Compound	Space group	Functional	Computed E_g [eV]
orthorhombic InSe6Si2Tl	Fdd2	hybrid DFT (HSE06)	2.68
AuPO4	C2/c	hybrid DFT (HSE06)	3.62